Computed values

Formula; Space group; Case; Theory; Remark; Phonon frequency at 50% cumulative lattice thermal conductivity [THz]; Phonon mean free path (MFP) at which cumulative κ reaches 50% of the total [nm]
hexagonal GaN; -; P interstitial (Pᵢ), neutral, 1 unpaired electron, 1e20 defects/cm³, 300 K, relaxation-time approximation; r2SCAN + T-matrix and Boltzmann transport; "this method missed its lab check; leaves out scattering by the defect's spin or reorientation"; 2.0; 800
beta-Si₃N₄; -; As substitutional on N (As(N)), 6h N site, charge -2, As relaxed off the site, no free-carrier scattering, 1e20 defects/cm³, 300 K, relaxation-time approximation; r2SCAN + T-matrix and Boltzmann transport; "this method missed its lab check on dopants that give free carriers; the defect's scattering is probably a little low; may not be converged in the phonon mesh; this method makes the pure crystal's conductivity far too high"; 2.5; 400
BN; F-43m; La on B's site, charge +2, no free-carrier scattering, 1e20 defects/cm³, 300 K, relaxation-time approximation; r2SCAN + T-matrix and Boltzmann transport; "this method missed its lab check on dopants that give free carriers; the defect's scattering is probably a little low"; 12; 80
3C-SiC; -; W substitutional on Si (W(Si)), neutral, 2 unpaired electrons, 1e20 defects/cm³, 300 K, relaxation-time approximation; PBEsol (partly with r2SCAN force constants) + T-matrix and Boltzmann transport; "the same calculation in r2SCAN missed its lab check; leaves out scattering by the defect's spin or reorientation; from a small supercell, whose images affect the defect strongly; the force constants are rough; sensitive to a small gap between the defect's levels"; 5.9; 120